Computed values

Calculations on F<sub>12</sub>KNi<sub>4</sub> (R-3, #148) with r2SCAN+U yield a highest magnetic moment on any atom of 1.63 Bohr magnetons, a μ_0M_s of 0.28 T and a ferromagnetic stabilization energy relative to the lowest competing magnetic order of 34 meV per magnetic atom.
With r2SCAN meta-GGA, we obtain for Cr<sub>2</sub>MoNa<sub>3</sub>O<sub>6</sub> (C2/m, #12) a volume of 10.5 Å^3/atom.
With r2SCAN meta-GGA, we obtain for Bi<sub>2</sub>HgNi<sub>2</sub>Sb (P6<sub>3</sub>/mmc, #194) (non-spin-polarized) a crystallographic density D<sub>x</sub> of 10.11 g/cm^3, a cohesive energy per atom of 2.86 eV/atom and a DOS at E<sub>F</sub> of 0.384 per eV per atom.
With DFT (PBE), we obtain for Bi<sub>2</sub>Br<sub>2</sub>W (I4/mmm, #139) a crystallographic density D<sub>x</sub> of 6.49 g/cm^3, an energy relative to competing phases of 413 meV atom⁻¹, a cohesive energy per atom of 3.24 eV/atom and a DOS at E<sub>F</sub> of 0.37 per eV per atom.
With r2SCAN meta-GGA, we obtain for K<sub>2</sub>O<sub>6</sub>PtRu (Imma, #74) a net spin moment of 0.00 μ_B/atom.
With r2SCAN+U, we obtain for Cl<sub>5</sub>MnTi (C2/m, #12) a highest magnetic moment on any atom of 4.47 Bohr magnetons, a μ_0M_s of 0.00 T and a ferromagnetic stabilization energy relative to the lowest competing magnetic order of -3 meV per magnetic atom.
With r2SCAN+U, we obtain for F<sub>12</sub>Pd<sub>3</sub>V<sub>2</sub> (R-3, #148) an enthalpy of formation of -2.20 eV/atom.
With DFT (PBE), we obtain for Cl<sub>6</sub>K<sub>3</sub>Lu (P-31c, #163) a volume of 35.2 Å^3/atom.
Calculations on F<sub>3</sub>InMg (Pm-3m, #221) with r2SCAN meta-GGA yield a volume of 13.5 Å^3/atom.
Calculations on BaBr<sub>4</sub>Cs<sub>2</sub> (I-42d, #122) with r2SCAN+rVV10 yield an enthalpy of formation of -2.25 eV/atom.
With HSE06 hybrid DFT, we obtain for Al<sub>4</sub>O<sub>8</sub>Ti (C2/m, #12) an enthalpy of formation of -3.15 eV/atom.
Calculations on AsCo<sub>2</sub>CsTe (I4mm, #107) (double counting: fixed, kelvin: 600) with PBEsol+DMFT at 600 K with a fixed double counting yield a share of the density of states projected onto magnetic ions at the poorer gap edge in dynamical mean-field theory (0 if there is no gap or a wide band sets it) of 0.0 %.
Calculations on O<sub>7</sub>Ta<sub>2</sub>Ti (C2/c, #15) with DFT (PBE) yield a net spin moment of 0.00 μ_B/atom.
Calculations on ordered UAs<sub>0.5</sub>P<sub>0.5</sub> (P2/m, #10) with r2SCAN meta-GGA yield a calculated E<sub>gap</sub> of 0.00 eV.
With r2SCAN meta-GGA, we obtain for As<sub>2</sub>Fe<sub>3</sub>Mn (P4mm, #99) an energy relative to competing phases of 30 meV atom⁻¹ and a DOS at E<sub>F</sub> of 0.48 per eV per atom.
Calculations on Li<sub>2</sub>Mg<sub>7</sub> (P-31m, #162) with r2SCAN meta-GGA yield a volume of 21.5 Å^3/atom.
With DFT (PBE), we obtain for Cu2Be3S4 (P-43m) a net spin moment of 0.00 μ_B/atom.
Calculations on O<sub>6</sub>PtRa<sub>2</sub>U (I4/m, #87) with r2SCAN+rVV10 yield a crystallographic density D<sub>x</sub> of 9.91 g/cm^3, an energy relative to competing phases of 39 meV atom⁻¹ and a cohesive energy per atom of 6.00 eV/atom.
With PBE+U, we obtain for LiFe2OF5 (C2) an energy of the lowest non-altermagnetic order relative to the lowest altermagnetic order of 34.2 meV per magnetic atom, an average altermagnetic spin splitting of 0.038 eV and a maximal altermagnetic spin-splitting energy of 0.23 eV.
With r2SCAN meta-GGA, we obtain for barium metaphosphate (Pc, #7) a crystallographic density D<sub>x</sub> of 3.62 g/cm^3 and a cohesive energy per atom of 5.58 eV/atom. In experiments on BaP2O6 (amorphous), the density is 3.66 g/cm³ (melt-quenched glass).
Calculations on Ba<sub>2</sub>CoNbO<sub>6</sub> (Fm-3m, #225) with PBEsol, Reuss's bound at 300 K yield a PBEsol-calculated K<sub>Reuss</sub> at 300 K of 169 GPa.
With r2SCAN+rVV10, we obtain for Ba<sub>2</sub>OS (R-3m, #166) a crystallographic density D<sub>x</sub> of 5.11 g/cm^3, an energy relative to competing phases of 85 meV atom⁻¹ and a cohesive energy per atom of 5.15 eV/atom.
Calculations on SiThTi (P4/nmm, #129) with r2SCAN+rVV10 yield an enthalpy of formation of -0.63 eV/atom.
Calculations on MgNd<sub>3</sub>Ru<sub>2</sub> (P4/mmm, #123) with DFT (PBE) (remark: 4f moments left out) yield a net spin moment of 0.00 μ_B/atom.